Computed values

formula  space group  system  functional  remark  result
electron-induced loss of a singly charged chlorine cation from gas-phase ReCl₃ leaving neutral ReCl₂ and 2 free electrons  -  -  B2GP-PLYP-D3(BJ)//ωB97X-D3(BJ)  not checked against measurements  thermochemical reaction threshold ΔE(0 K) 16.22 eV
O-transfer step from adsorbed CH₂CO to the Pt(111) surface, CH₂CO* → CH₂C* + O*  -  -  RPBE//rev-vdW-DF2  -  barrier height from the adsorbed reactant to the transition state 2.53 eV; saddle-point energy with respect to the gaseous reactant 1.44 eV
bare NiSi(010), in the setting Pnma, whose b is the shortest axis  -  reaction HfCl4 → HfCl3* + Cl* (with further changes of bonds), 1.13 nm² cell, gas at 10 Pa  transition-state theory on optB88-vdW//r²SCAN+rVV10  r2SCAN+rVV10 missed its lab check on sticking probabilities; includes a rearrangement of the surface; the slab has a lower form  Arrhenius activation energy referenced to the adsorbed state at 250 °C 0.36 eV; base-10 logarithm of the unimolecular rate constant from the adsorbed state in s⁻¹ at 250 °C 9.8; log10 of the site-normalised forward rate (s⁻¹) at 250 °C, reverse step neglected 4.1
amorphous In-Ga-Zn-O (In:Ga:Zn = 2:1:1)  -  O atom (bonded to 2 In and 1 Ga; 2.60 Å from the defect) at an O vacancy holding one H (charge -1; as H on metal; the missing O was bonded to 1 In, 1 Ga and 2 Zn; nearest metals In at 1.8 Å, Zn at 2.0 Å, Zn at 2.3 Å, Ga at 2.7 Å and Ga at 3.5 Å)  r2SCAN  not checked against measurements; a learned potential made the glass; it may ionize in a larger cell; metals trap two of the electrons, and in HSE06 such forms are almost never as stable as charge +1; without the cell's charged background, about 0.2 eV higher per unit of positive charge; with the core hole its sign may differ  O 1s BE shift (initial state only) vs. mean O BE of the defect-free film -0.54 eV; initial-state O 1s core-level binding energy shift relative to the same atom in the defect-free structure -0.05 eV
one W atom on free-standing monolayer 1H-WSe2 with a vacancy of one W and all its six Se neighbours  -  -  rev-vdW-DF2 on r²SCAN+rVV10 geometries  the same calculation in r2SCAN+rVV10 missed its lab check; the empty opening is metastable  E_ads at the most favorable site, referenced to the isolated atom, positive for binding 9.10 eV; transition-state energy relative to the isolated atom, for passage through the sheet -8.25 eV; energy at the most stable site relative to an adatom on the pristine sheet -7.78 eV; transition-state energy for passing through the sheet, relative to an adatom on the pristine sheet -6.93 eV
free-standing rock-salt (Fm-3m) MgO(110) slab with 10 cation layers  -  at +2% biaxial strain, bare  r²SCAN on r²SCAN+rVV10 geometries  not checked against measurements  surface energy (mean of both faces, relative to the equally strained crystal) 2.45 J/m²; energy relative to the bulk rock salt (Fm-3m) phase without strain 409.7 meV per cation; energy of the equally strained crystal that it was cut from relative to the bulk rock salt (Fm-3m) phase without strain 14.7 meV per cation; magnitude of the vacuum-level step across the film 0.00 eV
RhSi  P213  Rh-Si divacancy  r2SCAN  not checked against measurements  E_bind for Si vacancy and Rh vacancy (energy released on pairing) 0.18 eV
SiBr₃CH₃* → SiBr₂CH₃* + Br* on the Si-terminated tetragonal MoSi₂(112) surface  -  -  RPBE//rev-vdW-DF2  not checked against measurements  energy of reaction with all species adsorbed separately -1.30 eV
Tc + Rh system (two neutral atoms in free space)  -  lowest electronic state found, relative to the separate atoms  scalar-relativistic ωB97M-V  not checked against measurements  pair interaction energy at an interatomic distance of 0.7 Å 931.2 eV; pair interaction energy at an interatomic distance of 0.8 Å 539.0 eV; pair interaction energy at an interatomic distance of 0.9 Å 313.7 eV; pair interaction energy at an interatomic distance of 1 Å 186.1 eV; pair interaction energy at an interatomic distance of 1.1 Å 111.3 eV; pair interaction energy at an interatomic distance of 1.2 Å 66.08 eV
Zn + Pt system (two neutral atoms in free space)  -  lowest electronic state found, head-on collision, by centre-of-mass energy  scalar-relativistic PBE0  not checked against measurements; lacks spin-orbit coupling, which matters here  distance of closest approach at 1 eV 1.855 Å; distance of closest approach at 3 eV 1.759 Å; distance of closest approach at 10 eV 1.587 Å; distance of closest approach at 30 eV 1.379 Å; distance of closest approach at 100 eV 1.121 Å
reaction Pt(CH3)2(cod)(g) + SiH2I2(g) → PtSi(s) + 4 C2H2(g) + 3 H2(g) + 2 CH3(g) + 2 I(g)  -  cod: 1,5-cyclooctadiene  CCSD(T) with measured sublimation enthalpies and rev-vdW-DF2's formation energy of the solid  -  heat of reaction at 298 K (ΔH) 13.10 eV
wurtzite AlN with In on 4.17% of the cation sites and Lu on 4.17% of the cation sites  -  stress-free, one quasi-random Al44In2Lu2N48 cell, single domain  r2SCAN  the same calculation in r2SCAN+rVV10 missed its lab check  piezoelectric charge coefficient (d33) 5.8 pm/V; piezoelectric charge coefficient (d31) -2.4 pm/V; piezoelectric charge coefficient (d15) -2.7 pm/V; thin-film piezoelectric coefficient d33,f along c, substrate-clamped 4.32 pm/V